Computed values

At the PBE level, the (100) surface of matlockite-type SrFBr (8.4 Å film) shows an ionization energy of 6.11 eV.
According to PBE, the (11-20) surface of BaCd₂CTe (P3m1, #156) (6.6 Å film) has an electron affinity of 3.41 eV.
According to LDA, Mn₃Co₃AsSbP (P-6, #174) has a computed band gap of 0.00 eV.
At the LDA level, a sheet of WSSe (P-3m1, #164) (1 layer) (remark: doubtful) shows an ionization energy of 6.03 eV.
At the PBE level, Al_Ge in GeSi₅N₈ (R-3m, #166) (1 in 4) shows a computed widest gap near the Fermi level of 2.760 eV and a computed gap between filled and empty levels of 0.000 eV.
At the r2SCAN level, the (100) surface of HfZrTi₄N₆ (C2/m, #12) (13.8 Å film) shows a density of states within about 0.2 eV of the Fermi level of 0.365 states/eV per atom.
According to r2SCAN+D3(BJ)-ATM, neutral V_Zn (site 2 of 4) in MgZn₂S₃ (Cm, #8) (36-atom cell, from the pure elements) (remark: doubtful: it includes the strain energy of another functional's geometry) has a defect formation energy of 4.88 eV.
According to revPBE, MgZnO₂ (P4/mmm, #123) has a volume of 10.2 Å³/atom.
According to r2SCAN, the (0001) surface of C40 tungsten disilicide (8.8 Å film) has a surface energy of 2.04 J/m2.
According to PBE, Sn₂Pb₂SeS₃ (P4/mmm, #123) has a volume of 26.8 Å³/atom.
According to PBEsol, Cd_Y in yttrium orthovanadate (I4₁/amd, #141) (25% Cd) has a lattice constant a of 7.118 Å, a lattice constant c of 6.266 Å, a mean distance from the doped site to its 8 nearest neighbours of 2.412 Å and a change in volume per atom of 0.634 %.
According to SCAN, neutral Bi_Te (next to 2 Bi and 1 Sb) in a sheet of BiSbTe₃ (20-atom cell) (remark: doubtful: the moment doesn't fit the electron count, so bands are partly filled on this k-mesh) has a computed widest gap near the Fermi level of 0.652 eV and a computed gap between filled and empty levels of 0.000 eV.